formula & space group & system & functional & remark & result \\
\hline
CoSi & P213 & H trapped at a vacancy of Co, H next to 2 Co and 1 Si & DFT (r2SCAN) & - & H Bader charge -0.19 e; V$_{Bader}$(H) 3.4 Å3 \\
H_O in low-density a-InGaZnO$_{4}$ (5.24 g/cm³) & - & defect charge 0, H bridging two Ga at 1.67 and 1.90 Å, H to nearest O 2.66 Å & DFT (r2SCAN) & a learned potential made the glass & net Bader charge of H -0.46 e \\
hexagonal tantalum disilicide & P6$_{2}$22, No. 180 & H interstitial migration, at the highest-energy transition state for diffusion along [001], H coordinated by 2 Si and 1 Ta & DFT (r2SCAN) & - & H Bader charge -0.80 e; V$_{Bader}$(H) 4.7 Å3 \\
one additional H atom incorporated in an amorphous Ru$_{80}$P$_{20}$ matrix & - & single supercell, lowest-energy position, d(Ru) = 1.81, 1.87, 1.90, 2.08 Å & DFT (r2SCAN) & a learned potential made the glass & q$_{Bader}$(H) -0.17 e; estimated partial volume per H atom 1.9 Å3; Δr$_{max}$ over all host atoms (found for Ru) 0.07 Å \\
one additional H atom incorporated in an amorphous W$_{36}$Si$_{14}$N$_{50}$ matrix & - & in one cell, at the highest saddle of the easiest endless path, with nearby atoms Si 1.63, W 1.76, N 2.09 Å away & DFT (r2SCAN) & a learned potential made the glass & q$_{Bader}$(H) -0.62 e; estimated partial volume per H atom 1.9 Å3; Δr$_{max}$ over all host atoms (found for Si) 0.48 Å \\
H_O in a-SnZnO (Sn:Zn = 2:1) & - & q = 0, H–Sn = 1.80 Å, H–Zn = 2.00 Å, nearest O at 2.60 Å from H & DFT (r2SCAN) & a learned potential made the glass & net Bader charge of H -0.41 e \\
an extra H atom in amorphous W64B20N16 & - & in one cell, at the highest saddle of the easiest endless path, with nearby atoms W 1.86, B 1.93, W 1.94, W 2.22, W 2.35 Å away & DFT (r2SCAN) & a learned potential made the glass & q$_{Bader}$(H) -0.39 e; estimated partial volume per H atom 2.8 Å3; Δr$_{max}$ over all host atoms (found for B) 0.61 Å \\